Calculated properties

[r²SCAN] F interstitial at the asymmetric 70° (10 -6 -4 1)/(8 -6 -2 -9) grain boundary in hcp Ru, ML-potential energy ranking 42 of 79 (1 = lowest energy), solute loading 0.99 atoms per nm² (remark: not checked against measurements; it moved off that site as it relaxed): segregation energy from its most stable site in bulk Ru (negative if bound) = -1.33 eV